At the r²SCAN level, tetragonal GaCuPt<sub>2</sub> (1 0 2) (space group P4/mmm, No. 123) shows a surface energy γ of 1.37 J/m^2.